{"compound": "AgTaO3", "space_group": "R-3c", "system": "+1.5% uniaxial strain along [0001]", "method": "LDA (VWN)", "calculated bandgap [eV]": 1.67}
{"compound": "TiSe2", "system": "isolated sheet, lattice parameters set to SnSe2 values", "method": "PBEsol", "calculated bandgap [eV]": 0.29}
{"compound": "AlMn2Nb", "space_group": "Fm-3m", "method": "r²SCAN", "average DOS within approximately ±0.2 eV of the Fermi level [states/eV per atom]": 0.565, "average electron speed at the Fermi level [10⁵ m/s]": 3.322, "spin polarization near the Fermi level [%]": 27.79, "highest spin moment of any atom [μB]": 2.751}
{"compound": "NbWTe4", "space_group": "P-6m2", "method": "vdW-DF", "average DOS within approximately ±0.2 eV of the Fermi level [states/eV per atom]": 0.557, "modulus of rigidity (Hill average) [GPa]": 19.64, "Young's modulus (Voigt–Reuss–Hill average) [GPa]": 49.11, "c11 [GPa]": 100.3, "c12 [GPa]": 30.68, "c13 [GPa]": 12.53}
{"compound": "Bi2Sb2Se3Te3", "space_group": "Cm", "system": "at 1.5 GPa", "method": "PET-MAD-S 1.6+D3(BJ) (machine-learned potential)", "average volume per atom [Å³/atom]": 29.6}
{"compound": "VTiW2O8", "space_group": "Pmmm", "system": "biaxially strained by -3% in the (001) plane", "method": "PW91", "remark": "doubtful", "average DOS within approximately ±0.4 eV of the Fermi level [states/eV per atom]": 0.547}
{"compound": "ordered W0.75Mo0.25O3", "space_group": "I4mm", "system": "uniaxial ε_[110] = +2%, ε⊥ = 0", "method": "PET-OMat-S (machine-learned potential)", "strain energy per atom [meV/atom]": 5.962, "applied uniaxial stress (σ > 0 for tension) [GPa]": 6.579}
{"compound": "RuNi2Cu2", "space_group": "I4/mmm", "method": "PET-OMat-S (machine-learned potential)", "incompressibility [GPa]": 188}